Calculations on the reaction [C2H5S]* + MoCl5 → Cl* + [C2H5S]MoCl4* at a full inhibitor layer of diethyl sulfide (bound by Et2S → C2H5S* + C2H5*; 2.2 per nm²) on bare TiN(100) surface (A = 1.78 nm², P = 10 Pa) with transition-state theory on r²SCAN+rVV10 (remark: not checked against measurements; from a constrained structure, not a true saddle; no saddle was found; with estimated vibrations) yield a log10 of the forward rate per site in s⁻¹, ignoring the reverse reaction (400 °C) of 4.1.
With optB88-vdW//r²SCAN+rVV10, we obtain for tricarbonyl(trimethylenemethane)ruthenium adsorbed on a full inhibitor layer of phenylphosphonic acid (bound by PhPO3H2 → PC6H6O3* + ½ H2; 1.9 per nm²) on bare (0001) face of ruthenium (supercell area of 1.57 nm²) (remark: not checked against measurements) a molecular adsorption energy (negative if bound) of -0.75 eV.
Calculations on the reaction C2H3O2* + H2O → AcOH + OH* at a full inhibitor layer of acetic acid (bound by AcOH + OH* → C2H3O2* + H2O; 6.7 per nm²) on amorphous HfO2 with 6.7 OH per nm² (1.19 nm² cell) with r²SCAN+rVV10 (remark: this method missed its lab check on layers' densities and losses; a lower path may exist; an unconfirmed saddle; one patch of a glass that a learned potential made; the top comes before the co-reactant splits) yield an activation barrier (from the adsorbed state) of 1.17 eV and a transition-state energy (relative to the separated reactants) of 0.53 eV.
Calculations on bis(ethylcyclopentadienyl)ruthenium adsorbed on a full inhibitor layer of octylphosphonic acid (bound by OctPO3H2 + OH* → PC8H18O3* + H2O; 4.1 per nm²), less one molecule per cell, on amorphous SiO2 with 4.1 OH per nm² (1.45 nm² cell) with transition-state theory on ωB97M-V//r²SCAN+rVV10 (remark: not checked against measurements; one patch of a glass that a learned potential made; the reference layer relaxed to a lower form; the slab has a lower form; with estimated vibrations) yield a Arrhenius activation energy of molecular desorption (250 °C) of 0.75 eV, a log10 of the rate constant of molecular desorption in s⁻¹ (150 °C) of 9.3, a log10 of the rate constant of molecular desorption in s⁻¹ (250 °C) of 11.0 and a log10 of the rate constant of molecular desorption in s⁻¹ (350 °C) of 12.1.
Calculations on the reaction SiH2(NEt2)2 → C8H21N2Si* + H* (by C-H scission; SiH2(NEt2)2 = bis(diethylamino)silane) at a full inhibitor layer of aniline (bound by aniline → C6H6N* + ½ H2; 5.4 per nm²) on bare (111) face of copper (A = 1.48 nm², P = 10 Pa) with transition-state theory on optB88-vdW//r²SCAN+rVV10 (remark: not checked against measurements; a surface atom is drawn up, over an unknown barrier; from a constrained structure, not a true saddle; with estimated vibrations) yield a Arrhenius activation energy of the reaction from the adsorbed state (250 °C) of 2.41 eV, a log10 of the rate constant of the reaction from the adsorbed state in s⁻¹ (250 °C) of -11.0 and a log10 of the reaction probability per collision (250 °C) of -23.6.
Calculations on the reaction [C4H9S]* + Mo(PhEt)2 → [C4H9S]Mo(PhEt)* + PhEt (Mo(PhEt)2 = bis(ethylbenzene)molybdenum) at a full inhibitor layer of butanethiol (bound by BuSH → C4H9S* + ½ H2; 6.1 per nm²), less one molecule per cell, on bare W(110) (1.48 nm² cell) with r²SCAN+rVV10 (remark: not checked against measurements; a structure isn't fully relaxed; from a constrained structure, not a true saddle; the reference layer relaxed to a lower form) yield a transition-state energy (relative to the separated reactants) of 4.87 eV.
With optB88-vdW//r²SCAN+rVV10, we obtain for the reaction RuEt(CO)2* + H2 → RuH(CO)2* + C2H6 on amorphous Al2O3 with 7.2 OH per nm², carrying the product of O-H* + RuCpEt(CO)2 → O-RuEt(CO)2* + CpH (1.11 nm² cell) (remark: not checked against measurements; a higher saddle may lie on the way; one patch of a glass that a learned potential made; the precursor's own reaction is doubtful; the slab has a lower form) an activation barrier (from the adsorbed state) of 0.72 eV and a transition-state energy (relative to the separated reactants) of 0.63 eV.
With transition-state theory on optB88-vdW//r²SCAN+rVV10, we obtain for the reaction CoCp2 → Co(C5H5)* + C5H5* (CoCp2 = bis(cyclopentadienyl)cobalt) on bare (110) face of molybdenum (A = 1.12 nm², P = 10 Pa) (remark: r2SCAN+rVV10 missed its lab check on sticking probabilities; crowded by its periodic images; from a constrained structure, not a true saddle; the adsorbed molecule has a nearly broken bond; with estimated vibrations) a log10 of the rate constant of the reaction from the adsorbed state in s⁻¹ (250 °C) of 2.5.